Calculated properties

Crystal	Case	Functional	Result
Be/Hf co-doped zinc-blende AlN (25% Be and 25% Hf, as fractions of cation sites)	stress-free, one quasi-random Al24Be12Hf12N48 cell	r2SCAN+rVV10	average Bader charge of Al 2.48 e; average Bader charge of Hf 2.29 e; average Bader charge of Be 1.73 e; average Bader charge of N -2.25 e
rock salt Al0.67Sc0.33N with Zn on 4.17% of the cation sites and O on 4.17% of the anion sites	stress-free, one quasi-random Al30Sc16Zn2N46O2 cell	r2SCAN+rVV10	average Bader charge of Al 2.52 e; average Bader charge of Sc 1.90 e; average Bader charge of Zn 1.16 e; average Bader charge of N -2.29 e; average Bader charge of O -1.61 e
layered hexagonal (held flat) AlN with Mg on 25% of the cation sites and Zr on 25% of the cation sites, with the dopants filling whole columns along c	stress-free, Al24Mg12Zr12N48 cell	r2SCAN+rVV10	average Bader charge of Al 2.50 e; average Bader charge of Mg 1.71 e; average Bader charge of Zr 2.31 e; average Bader charge of N -2.25 e
rs-Al0.75Sc0.25N with 8.33 cation% Zn and 8.33 cation% Hf	stress-free, one quasi-random Al28Sc12Hf4Zn4N48 cell	r2SCAN+rVV10	average Bader charge of Al 2.52 e; average Bader charge of Sc 1.90 e; average Bader charge of Zn 1.14 e; average Bader charge of Hf 2.40 e; average Bader charge of N -2.24 e
layered hexagonal (held flat) AlN with Li on 12.5% of the cation sites and Si on 25% of the cation sites	stress-free, one quasi-random Al30Si12Li6N48 cell	r2SCAN+rVV10	average Bader charge of Al 2.53 e; average Bader charge of Li 0.87 e; average Bader charge of Si 3.16 e; average Bader charge of N -2.48 e
AlN:Mg,Hf (16.7 and 16.7 cat%, respectively), layered hexagonal structure with the layers fixed flat	clamped to the wurtzite phase's (0001) plane at -3% biaxial strain, one quasi-random Al32Mg8Hf8N48 cell	r2SCAN+rVV10	average Bader charge of Al 2.52 e; average Bader charge of Mg 1.69 e; average Bader charge of Hf 2.31 e; average Bader charge of N -2.34 e
layered hexagonal AlN (layers constrained to be planar) with 8.33% of the cations replaced by Y atoms that fill adjacent basal planes one after another	stress-free, Al44Y4N48 cell	r2SCAN+rVV10	average Bader charge of Al 2.52 e; average Bader charge of Y 1.94 e; average Bader charge of N -2.47 e
zinc blende Al0.67Sc0.33N with As on 4.17% of the anion sites	stress-free, one quasi-random Al32Sc16N46As2 cell	r2SCAN+rVV10	average Bader charge of Al 2.47 e; average Bader charge of Sc 1.88 e; average Bader charge of N -2.27 e; average Bader charge of As -2.26 e
Mg/W co-doped zinc-blende AlN (6.25% Mg and 2.08% W, as fractions of cation sites)	stress-free, one quasi-random Al44Mg3WN48 cell	r2SCAN+rVV10	average Bader charge of Al 2.49 e; average Bader charge of Mg 1.69 e; average Bader charge of W 2.48 e; average Bader charge of N -2.44 e
Sr/Si co-doped zinc-blende AlN (16.7% Sr and 16.7% Si, as fractions of cation sites)	stress-free, one quasi-random Al32Sr8Si8N48 cell	r2SCAN+rVV10	average Bader charge of Al 2.48 e; average Bader charge of Si 3.10 e; average Bader charge of Sr 1.41 e; average Bader charge of N -2.40 e